## barium aluminum nitride (Ba₃AlN₃) (space group No. 176)
DFT-HSE06 results
calculated lowest direct band-gap energy E_dir: 1.223 eV

## cesium yttrium sulfide (CsYS₂) (space group No. 166)
TASK results
calculated lowest direct band-gap energy E_dir: 4.154 eV

## GaAsO₄ (space group No. 20), at the lattice parameters of GaPO₄
DFT-HSE06 results
calculated lowest direct band-gap energy E_dir: 5.509 eV

## Na2TlGaSe6 (space group Cm)
DFT-HSE06 results
calculated lowest direct band-gap energy E_dir: 0.596 eV
mh* (harmonic average over directions): 0.244 m_e

## In₄ZnAs₄S (space group No. 160)
Hartree-Fock results
calculated lowest direct band-gap energy E_dir: 6.120 eV

## rock-salt GaN, biaxial ε∥ = -1%, (111) plane
DFT-HSE06 results
calculated lowest direct band-gap energy E_dir: 4.400 eV
strain-induced change in total energy: 3.742 meV atom⁻¹
average in-plane normal stress (+ tensile, − compressive): -6.551 GPa
experiment: unstrained GaN (wurtzite, P63mc): band gap 3.3 eV

## MgAg2SiS4 (space group I-42m), at 2 GPa
r2SCAN+D3(BJ) results
calculated lowest direct band-gap energy E_dir: 2.211 eV

## MgSbO₂F (space group No. 11), under uniaxial strain of +1% in the [001] direction
BEEF-vdW results
calculated lowest direct band-gap energy E_dir: 3.736 eV

## aluminum nitride (AlN)
DD-RSH-CAM results
calculated lowest direct band-gap energy E_dir: 6.391 eV
experiment: band gap 6.2 eV (2H, 300 K)

## barium gold phosphide (BaAu₂P₄) (space group No. 70)
WC results
remark: doubtful: the gap is so narrow that the bands may be crossed or inverted
calculated lowest direct band-gap energy E_dir: 0.586 eV

## HgTe (space group P42/mnm)
PBEsol+SOC results
remark: doubtful: the gap is so narrow that the bands may be crossed or inverted
calculated lowest direct band-gap energy E_dir: 0.055 eV
experiment: HgTe (zincblende, F-43m): band gap 0.0 eV (298 K, zero-gap, direct)

## M'-type TaLuO₄, biaxial ε∥ = +2.4%, (100) plane
DD-RSH-CAM results
calculated lowest direct band-gap energy E_dir: 7.316 eV